We ran r2SCAN on ThRhSi$_3$ (I4mm) and found that its volume-normalized absorption cross section of a small nanosphere in water (400–700 nm) is 11 μm²/μm³ and its volume-normalized absorption cross section of a small nanosphere in water (700–1350 nm) is 4.8 μm²/μm³. We ran r2SCAN shifted to the HSE06 gap on Bi$_{12}$SnO$_{20}$ (I23) and found that its direct-transition absorption onset at α = 10 × 10⁴ cm⁻¹ is 4.12 eV, its coefficient of direct absorption for 589 nm light is 0.00 per μm and its ideal solar cell efficiency η (thickness L = 0.5 μm, direct absorption) is 0.0 %. When Rb$_3$Mn$_2$Cl$_8$ (C2/m) is calculated with r2SCAN+U+rVV10, the avg. Bader charge (Rb) is 0.88 e, the avg. Bader charge (Mn) is 1.47 e and the avg. Bader charge (Cl) is -0.70 e. When LiScOS (P2$_1$/c) is calculated with HSE06, the computed lowest direct bandgap is 4.18 eV and the computed E$_g$ (with SOC) is 3.94 eV. When Hf$_3$RhCu$_2$ (Cmmm) is calculated with r2SCAN, the shear modulus is 46.6 GPa, the tensile modulus is 127 GPa, the Poisson's ratio ν is 0.36, the ρ is 12.6 g/cm^3, the B is 155 GPa and the elastic anisotropy index Aᵁ is 0.42. We ran r2SCAN on BaCd2Ge2 (I4/mmm) and found that its second-order elastic constant C$_{11}$ is 92.9 GPa, its second-order elastic constant C$_{12}$ is 24.1 GPa, its second-order elastic constant C$_{13}$ is 38.9 GPa, its second-order elastic constant C$_{33}$ is 75.1 GPa, its second-order elastic constant C$_{44}$ is 30.5 GPa and its second-order elastic constant C$_{66}$ is 24.9 GPa. When KPuSn$_2$F$_8$ (P$\bar{1}$) is calculated with r2SCAN, the minimum Sn–F interatomic distance is 2.05 Å, the minimum Pu–F interatomic distance is 2.21 Å and the minimum K–F interatomic distance is 2.61 Å. We ran r2SCAN+U on Fe$_3$NbV$_2$(PO$_4$)$_6$ (R3) and found that its m$_e$* (∥ ab) is 18 mₑ and its conduction-band effective mass along c is 4.6 mₑ.